* Li3Tl (Fm-3m), ε_biax = +1% in the (111) plane: rev-vdW-DF2 near-Fermi-level density of states (DOS, window half-width ≈ 0.2 eV) 0.396 states/eV per atom, Fermi-surface average of v_F 8.438 10⁵ m/s, E(ε) − E(0) 0.728 meV per atom, half-trace of the in-plane stress tensor (compression negative) 0.599 GPa
* Bi3Sb2Se (P-3m1), on the lattice of Bi3Sb2Te: GGA-PBEsol near-Fermi-level density of states (DOS, window half-width ≈ 0.2 eV) 0.651 states/eV per atom
* TiMo2Pt (F-43m): DFT-LDA near-Fermi-level density of states (DOS, window half-width ≈ 0.2 eV) 1.407 states/eV per atom, Fermi-surface average of v_F 2.455 10⁵ m/s
* AlNbPt2 (P4/mmm): r2SCAN-L near-Fermi-level density of states (DOS, window half-width ≈ 0.2 eV) 0.655 states/eV per atom, Fermi-surface average of v_F 4.139 10⁵ m/s
* Ni2Sn (Pmmn): GGA-PBEsol near-Fermi-level density of states (DOS, window half-width ≈ 0.2 eV) 0.484 states/eV per atom, direction-averaged ω_p 4.091 eV, product of resistivity and electron mean free path, averaged over directions 13.95 10⁻¹⁶ Ω m²
* LaScSe2 (R3m), at the lattice parameters of YScSe2: GGA-PBEsol near-Fermi-level density of states (DOS, window half-width ≈ 0.2 eV) 0.374 states/eV per atom, Fermi-surface average of v_F 3.670 10⁵ m/s, direction-averaged ω_p 2.662 eV, product of resistivity and electron mean free path, averaged over directions 32.16 10⁻¹⁶ Ω m², (ρλ)_ab 28.31 10⁻¹⁶ Ω m², (ρλ)_c 44.14 10⁻¹⁶ Ω m²
* LiNiP (P4/nmm), at the lattice parameters of RhNiP: r2SCAN meta-GGA near-Fermi-level density of states (DOS, window half-width ≈ 0.2 eV) 0.648 states/eV per atom, direction-averaged ω_p 5.378 eV, intraband plasma frequency ω_p (E ∥ ab) 5.630 eV, Drude plasma frequency for light polarized along c 4.837 eV, product of resistivity and electron mean free path, averaged over directions 8.067 10⁻¹⁶ Ω m², (ρλ)_ab 7.049 10⁻¹⁶ Ω m²
* Rb3O4F (I4/mmm): GGA-PBEsol near-Fermi-level density of states (DOS, window half-width ≈ 0.2 eV) 1.362 states/eV per atom, modulus of rigidity (Hill average) 10.29 GPa, polycrystalline Young's modulus (Hill) 26.98 GPa, C11 40.55 GPa, C12 26.78 GPa, C13 8.18 GPa
* ScHfRh2 (Fm-3m): mBEEF near-Fermi-level density of states (DOS, window half-width ≈ 0.2 eV) 0.746 states/eV per atom, Fermi-surface average of v_F 4.740 10⁵ m/s
* BaRhZn2 (R3m): DFT-LDA near-Fermi-level density of states (DOS, window half-width ≈ 0.2 eV) 0.490 states/eV per atom, Fermi-surface average of v_F 4.134 10⁵ m/s
* CoIn (Pm-3m): r2SCAN+SOC near-Fermi-level density of states (DOS, window half-width ≈ 0.2 eV) 0.616 states/eV per atom, largest single-site spin moment (m_max) 0.923 μ_B, maximum absolute local orbital moment 0.039 μ_B
* DyAu3Ga2 (P6/mmm): PBEsol+SOC (remark: doubtful) near-Fermi-level density of states (DOS, window half-width ≈ 0.2 eV) 1.312 states/eV per atom
* V6CO2 (P-31m): MS1 near-Fermi-level density of states (DOS, window half-width ≈ 0.2 eV) 0.751 states/eV per atom
* WMoNiAl (F-43m), at the lattice parameters of TaMoNiAl: PBEsol+SOC near-Fermi-level density of states (DOS, window half-width ≈ 0.2 eV) 0.843 states/eV per atom, largest single-site spin moment (m_max) 0.001 μ_B
* Pb2Fe2OS2F2 (I4/mmm): PBEsol+SOC near-Fermi-level density of states (DOS, window half-width ≈ 0.2 eV) 0.452 states/eV per atom, largest single-site spin moment (m_max) 3.329 μ_B, maximum absolute local orbital moment 0.052 μ_B
* NbPt2 (Immm), +1% strain applied along the [010] axis: optB86b-vdW near-Fermi-level density of states (DOS, window half-width ≈ 0.2 eV) 0.555 states/eV per atom, Fermi-surface average of v_F 6.152 10⁵ m/s, E(ε) − E(0) 1.031 meV per atom, longitudinal stress in uniaxial tension (+) or compression (−) 2.168 GPa